Calculated properties

We ran RPBE on interstitial Al at the Σ5 (310)[001] symmetric tilt grain boundary in rock-salt TiN (one solute atom per 0.57 nm²) (remark: not checked against measurements) and found that its minimum segregation energy over all sites, referenced to an interstitial site in bulk TiN (negative = attractive) is -6.16 eV.